Computed values

Compound; Symmetry; Theory; B_0 [GPa]
BiIn3Te2; P-3m1; r²SCAN+rVV10; 50
Cl6SnTl2; Fm-3m; r²SCAN+rVV10; 23